First-principles data

DD-PBE0 on HSE06 geometries predicts that Zn_Ga–Zn_Ga in cubic GaP (charge -1, spin 1/2, about C2v symmetry, nucleus: Ga with 4 P at 2.34 to 2.37 Å, 4.5 Å from the atom with the most spin, mean of 4 alike) (remark: probably depends on the cell's size) has a site spin magnetisation (Voronoi-cell integration) of 0.000 electrons. r2SCAN on HSE06 geometries gives B_N–Si_B in h-BN (at the measured lattice, charge 0, spin 1/2, about Cs symmetry, nucleus: N with 3 B at 1.43 to 1.46 Å, 2.54 Å from the atom with the most spin, mean of 2 alike) a site spin magnetisation (Voronoi-cell integration) of 0.027 electrons. r2SCAN on HSE06 geometries predicts that As_Si–Be_Si in 4H-SiC (4H polytype, charge 0, spin 1/2, on the hexagonal site of Si and the quasi-cubic site of Si, about C1 symmetry, nucleus: Si with 4 C at 1.86 to 1.90 Å, 1.86 Å from the atom with the most spin, the 3rd highest in isotropic coupling's size of 3 such) has a site spin magnetisation (Voronoi-cell integration) of 0.001 electrons. DD-PBE0 on HSE06 geometries gives N on O's site next to Sc on Hf's site in HfO2 (space group Pca21) (charge +3, spin 1/2, on the O site with 3 Hf at a mean 2.10 Å, about C1 symmetry, nucleus: Hf with 6 O at 2.04 to 2.23 Å and 1 N at 2.30 Å, 2.3 Å from the atom with the most spin) (remark: the electron may be partly the host's own) a site spin magnetisation (Voronoi-cell integration) of 0.003 electrons. r2SCAN on HSE06 geometries gives Mg_Si–P_Si in beta-Si3N4 (charge 0, spin 1/2, about C1 symmetry, nucleus: Mg with 4 N at 1.92 to 2.00 Å, part of the defect, 2.0 Å from the atom with the most spin) a site spin magnetisation (Voronoi-cell integration) of -0.002 electrons. DD-PBE0 on HSE06 geometries predicts that Zr_Al–H_i in wurtzite AlN (charge +1, spin 1/2, about Cs symmetry, nucleus: Al with 4 N at 1.88 to 1.90 Å, 3.63 Å from the atom with the most spin) (remark: this charge is never the stable one) has a site spin magnetisation (Voronoi-cell integration) of 0.004 electrons. r2SCAN on HSE06 geometries gives a Zr_Y center in cubic Y2O3 (charge 0, spin 1/2, on the Y site with 6 O at a mean 2.28 Å, about C3 symmetry, nucleus: Y with 6 O at 2.25 to 2.32 Å, 3.5 Å from the atom with the most spin, mean of 3 alike) a site spin magnetisation (Voronoi-cell integration) of 0.002 electrons. DD-PBE0 on HSE06 geometries predicts that an Ir_Zr center in monoclinic ZrO2 (space group P21/c) (charge +3, spin 2, about C1 symmetry, nucleus: Ir with 6 O at 1.86 to 2.00 Å, part of the defect and with the most spin) has a site spin magnetisation (Voronoi-cell integration) of 1.597 electrons. r2SCAN on HSE06 geometries predicts that a Cr_C center in diamond (C) (charge -1, spin 1/2, about D2d symmetry, nucleus: C with 4 C at 1.50 to 1.56 Å, 2.56 Å from the atom with the most spin, mean of 4 alike) has a site spin magnetisation (Voronoi-cell integration) of 0.016 electrons. r2SCAN on HSE06 geometries gives a vacancy of Ge next to interstitial H in diamond-cubic Ge (space group Fd-3m) (at the measured lattice, charge 0, spin 1/2, about Cs symmetry, nucleus: Ge with 3 Ge at 2.46 to 2.55 Å and 1 H at 2.72 Å, 3.57 Å from the atom with the most spin, mean of 2 alike) (remark: probably depends on the cell's size; sensitive to the k-mesh) a site spin magnetisation (Voronoi-cell integration) of 0.041 electrons. r2SCAN on HSE06 geometries predicts that a Cr_Ti center in anatase TiO2 (space group I41/amd) (charge +2, spin 1, about Cs symmetry, nucleus: Cr with 6 O at 1.62 to 2.06 Å, part of the defect and with the most spin) (remark: a lower, rearranged state exists; the ground state is unsure) has a site spin magnetisation (Voronoi-cell integration) of 1.039 electrons. DD-PBE0 on HSE06 geometries predicts that Ge_Si–Cu_i in α-quartz SiO2 (charge +2, spin 1/2, about C1 symmetry, nucleus: Cu with 4 O at 1.88 to 2.24 Å, part of the defect and with the most spin) has a site spin magnetisation (Voronoi-cell integration) of 0.854 electrons. PBEsol on HSE06 geometries gives B_Si–N_O in sinoite (Si2N2O) (charge -1, spin 1/2, about C1 symmetry, nucleus: Si with 4 N at 1.69 to 1.75 Å, 1.69 Å from the atom with the most spin) a site spin magnetisation (Voronoi-cell integration) of 0.017 electrons. DD-PBE0 on HSE06 geometries gives B_Si–Ni_i in Si-I (charge 0, spin 1/2, about Cs symmetry, nucleus: Si with 4 Si at 2.36 to 2.38 Å, 2.93 Å from the atom with the most spin, mean of 2 alike) (remark: another electronic state than HSE06's) a site spin magnetisation (Voronoi-cell integration) of 0.002 electrons. r2SCAN on HSE06 geometries predicts that In_Sn–Nb_Sn in rutile SnO2 (space group P42/mnm) (charge +1, spin 1/2, about Cs symmetry, nucleus: Sn with 6 O at 2.06 to 2.08 Å, 3.7 Å from the atom with the most spin) has a site spin magnetisation (Voronoi-cell integration) of -0.001 electrons. r2SCAN on HSE06 geometries predicts that Ga on As's site next to Si on As's site in zinc-blende GaAs (space group F-43m) (charge +1, spin 1, about Cs symmetry, nucleus: Ga with 3 As at 2.42 to 2.45 Å and 1 Ga at 2.55 Å, 2.55 Å from the atom with the most spin, mean of 2 alike) (remark: the ground state is unsure) has a site spin magnetisation (Voronoi-cell integration) of 0.166 electrons. r2SCAN on HSE06 geometries predicts that Ge_La–N_O in A-type La2O3 (charge +1, spin 1/2, on the O site with 4 La at a mean 2.39 Å, about C1 symmetry, nucleus: La with 6 O at 2.35 to 2.75 Å and 1 N at 2.61 Å, 2.61 Å from the atom with the most spin) (remark: this charge is never the stable one) has a site spin magnetisation (Voronoi-cell integration) of 0.002 electrons. r2SCAN on HSE06 geometries predicts that Al_Si–F_O in hafnon (HfSiO4) (charge -1, spin 1/2, about Cs symmetry, nucleus: Hf with 7 O at 2.14 to 2.32 Å and 1 F at 2.23 Å, with the most spin) (remark: this charge is never the stable one) has a site spin magnetisation (Voronoi-cell integration) of 0.584 electrons. PBEsol on HSE06 geometries gives F on O's site next to N on O's site in ZrSiO4 (space group I41/amd) (charge -1, spin 1/2, about Cs symmetry, nucleus: Si with 4 O at 1.61 to 1.63 Å, 3.67 Å from the atom with the most spin, mean of 2 alike) (remark: this charge is never the stable one) a site spin magnetisation (Voronoi-cell integration) of 0.005 electrons. hybrid DFT (HSE06) gives Ta_Hf–H_i in ZrHfO4 (space group Pc) (polar orthorhombic phase, Hf and Zr in alternate (001) planes, charge +1, spin 1/2, about C1 symmetry, nucleus: Ta with 7 O at 2.01 to 2.31 Å, part of the defect and with the most spin) (remark: this charge is never the stable one) a site spin magnetisation (Voronoi-cell integration) of 0.682 electrons, a s-orbital spin population in the atom's PAW sphere of 0.086 electrons, a PAW-sphere p spin population of the atom of 0.001 electrons, a d-projected spin magnetization within the atom's PAW sphere of 0.681 electrons and a Nf↑ − Nf↓ in the atom's PAW sphere of 0.001 electrons. r2SCAN on HSE06 geometries gives a Co_i center in zinc-blende SiGe (an ordered alloy, charge 0, spin 3/2, about Td symmetry, nucleus: Ge with 4 Si at 2.40 to 2.41 Å, 4.86 Å from the atom with the most spin, mean of 4 alike) a site spin magnetisation (Voronoi-cell integration) of 0.017 electrons. hybrid DFT (HSE06) predicts that O_P–V_In in zinc-blende InP (space group F-43m) (charge -1, spin 1/2, about Cs symmetry, nucleus: P with 3 In at 2.51 to 2.53 Å, 3.98 Å from the atom with the most spin, mean of 2 alike) has a site spin magnetisation (Voronoi-cell integration) of 0.025 electrons, a s-orbital spin population in the atom's PAW sphere of 0.003 electrons and a PAW-sphere p spin population of the atom of 0.012 electrons.